DFT results

Within PBEsol, I1 O6 Sc1 Sn1 (P312) is found to have a C$_{33}$ of 92.15 GPa, a C$_{44}$ of 33.27 GPa, a ν (Hill average) of 0.337, a longitudinal acoustic velocity (polycrystalline average) of 5.125 km/s, an isotropic aggregate V$_S$ of 2.543 km/s and a θ$_D$ from the mean sound velocity of 352.0 K.
Within LDA, Cd1 O3 Sr2 (I4/mmm) is found to have a C$_{33}$ of 231.0 GPa, a C$_{44}$ of 56.14 GPa, a ν (Hill average) of 0.265, a longitudinal acoustic velocity (polycrystalline average) of 5.732 km/s, an isotropic aggregate V$_S$ of 3.241 km/s and a θ$_D$ from the mean sound velocity of 434.3 K.
Within PBEsol, Be1 K2 O2 (I4/mmm) is found to have a C$_{33}$ of 91.96 GPa, a C$_{44}$ of 7.26 GPa, a ν (Hill average) of 0.324, a longitudinal acoustic velocity (polycrystalline average) of 4.942 km/s, an isotropic aggregate V$_S$ of 2.522 km/s and a θ$_D$ from the mean sound velocity of 322.4 K.
Within HSE06, Ag1 Ga2 La1 Zn1 (I$\bar{4}$m2) is found to have a C$_{33}$ of 123.1 GPa, a C$_{44}$ of 55.58 GPa, a ν (Hill average) of 0.239, a longitudinal acoustic velocity (polycrystalline average) of 4.414 km/s, an isotropic aggregate V$_S$ of 2.585 km/s and a θ$_D$ from the mean sound velocity of 311.3 K.
BaPt3 (R-3m) was studied in PBEsol, where its C$_{33}$ equals 130.0 GPa, its C$_{44}$ equals 4.12 GPa, its direction-averaged Drude plasma frequency equals 5.315 eV, its in-plane Drude plasma frequency equals 6.420 eV, its free-carrier plasma energy in the c direction equals 1.517 eV and its direction-averaged ρλ equals 12.62 10⁻¹⁶ Ω m².
Within rVV10, Mo1 Pt1 Se4 (P$\bar{6}$m2) is found to have a C$_{33}$ of 45.02 GPa, a C$_{44}$ of 9.63 GPa and a ν (Hill average) of 0.303.
Within HSE06+D3(BJ), Pd5 Se2 Sn1 (I4/mmm) is found to have a C$_{33}$ of 91.73 GPa, a C$_{44}$ of 54.51 GPa and a ν (Hill average) of 0.279.
Within LDA, Mg4As2O (I4/mmm) is found to have a C$_{33}$ of 150.5 GPa, a C$_{44}$ of 47.67 GPa, a ν (Hill average) of 0.245, a longitudinal acoustic velocity (polycrystalline average) of 6.257 km/s, an isotropic aggregate V$_S$ of 3.636 km/s and a θ$_D$ from the mean sound velocity of 477.9 K.